First-principles data

InGaZnO4 with an amorphous structure, O atom (neighbours Ga at 1.93 Å (which has 5 O), Ga at 2.09 Å (5 O), In at 2.14 Å (5 O); H at 1.77 Å; 1.78 Å from the defect) at an O vacancy holding one H (charge 0; as H on metal; the missing O was bonded to 1 In, 1 Ga and 1 Zn; nearest metals Ga at 1.6 Å, In at 1.8 Å, Ga at 2.6 Å, Ga at 3.5 Å and Ga at 3.6 Å) by LAK on r2SCAN geometries (remark: a learned potential made the glass; the structure isn't a minimum in HSE06; this form is never the stable one in HSE06) -> integrated s spin density within the atom's PAW sphere 0.004 electrons, p-orbital spin population in the atom's PAW sphere 0.054 electrons
amorphous In-Ga-Zn oxide (In:Ga:Zn = 1:1:4), Zn atom (neighbours O at 1.99, 2.01, 2.11, 2.12 and 2.30 Å; nearest metal Zn at 3.00 Å; 3.66 Å from the defect) at interstitial H (charge 0; as H on metal; nearest metals Zn at 1.7 Å, Zn at 1.8 Å, Ga at 3.1 Å, Ga at 3.2 Å and Zn at 3.7 Å) by LAK on r2SCAN geometries (remark: a learned potential made the glass; the structure isn't a minimum in HSE06; this form is never the stable one in HSE06) -> integrated s spin density within the atom's PAW sphere -0.002 electrons, p-orbital spin population in the atom's PAW sphere -0.001 electrons, n_d↑ − n_d↓ in the atom's PAW sphere 0.006 electrons
Ga2O3 with an amorphous structure, O atom (neighbours Ga at 1.87 Å (which has 5 O), Ga at 1.89 Å (5 O), Ga at 1.93 Å (3 O); 2.9 Å from the defect) at an O vacancy (charge +1; the missing O was bonded to 3 Ga; nearest metals Ga at 1.6 Å, Ga at 2.8 Å, Ga at 2.9 Å, Ga at 3.2 Å and Ga at 3.3 Å) by r2SCAN (remark: a learned potential made the glass; this form is never the stable one in HSE06) -> integrated s spin density within the atom's PAW sphere 0.004 electrons, p-orbital spin population in the atom's PAW sphere 0.051 electrons
non-crystalline In–Ga–Zn oxide with [In]:[Ga]:[Zn] = 1:3:2, O atom (neighbours Ga at 1.84 Å (which has 4 O), Ga at 1.84 Å (3 O), Zn at 2.09 Å (5 O); 2.59 Å from the defect) at an O vacancy (charge +1; the missing O was bonded to 1 In, 1 Ga and 2 Zn; nearest metals Ga at 1.6 Å, Zn at 1.8 Å, In at 2.6 Å, Zn at 2.8 Å and Ga at 3.4 Å) by r2SCAN (remark: a learned potential made the glass; this form is never the stable one in HSE06) -> integrated s spin density within the atom's PAW sphere 0.004 electrons, p-orbital spin population in the atom's PAW sphere 0.058 electrons